Computed values

trigonal NbMo2RuN4 (niobium molybdenum ruthenium nitride) [P3m1]; SOGGA; volume 9.9 Å³ per atom
monoclinic HfTaSi2CGe3 [Cm]; DFT-HSE06; volume 18.3 Å³ per atom